Simulation summary

| Compound | Space group | System | Theory | Remark | Result | lab value |
|---|---|---|---|---|---|---|
| TiGa3 | - | (100) film, about 8 Å thick, with Si for the outermost Ga | DFT-PBEsol | - | average DOS within approximately ±0.2 eV of the Fermi level 0.454 states/eV per atom | - |
| Ge3N4 | I-43d | neutral N vacancy, 28-atom cell, N-rich | DFT-PBE | - | formation energy 2.2 eV | - |
| ZrGa3 | - | film, in (100) orientation,, thickness of about 10 Å, with substitution of the outermost Ga by Cd | DFT (LDA) | - | work function Φ 4.4 eV | - |
| Cs2NaCoF6 | R-3m | - | PBE0 | - | calculated band gap Eg 4.7 eV | - |
| LiAgTa2Te6 (010) | C2/m, monoclinic | 5.5 Å slab | DFT-PBE | doubtful: it includes the strain energy of another functional's geometry | surface formation energy 0.6 J/m^2 | - |
| CoFe | Cmmm | (100) surface, 6.9 Å film | DFT-PBEsol | - | work function Φ 4.2 eV | - |
| tetragonal zirconia (101) | - | 14.7 Å slab | DFT-PBEsol | - | E_vac − E_CBM 3.2 eV | ZrO2 (phase not stated): electron affinity = 2.07 eV |
| WMoS3Se | P3m1, trigonal | neutral W-on-Mo antisite (W_Mo), 24 atoms per supercell | GLLB-SC | - | calculated largest eigenvalue gap in the neighborhood of the Fermi level 1.356 eV; calculated gap between the highest occupied and lowest unoccupied levels 1.356 eV | - |